DFT results

r²SCAN+rVV10 run on a 6-atom Cu cluster on Si(100)-(2×1), with one Cl on each dimer atom, lowest form found, unreacted with the surface (remark: this method missed its lab check; an atom lies within the surface; a larger cell may hold a lower, longer shape; rests on an intact structure that is metastable against reacting with the surface) finished: island binding energy per atom with respect to well-separated adatoms (> 0 if bound) = 0.65 eV, reaction energy for cluster(N) → cluster(N−1) + isolated adatom, all adsorbed = 0.58 eV, energy per atom relative to the bulk metal = 1.27 eV, cluster binding energy per atom with respect to atoms in vacuum (> 0 if bound) = 2.87 eV, splitting energy into 4-atom + 2-atom adsorbed clusters = 0.83 eV, splitting energy into 3-atom + 3-atom adsorbed clusters = 0.69 eV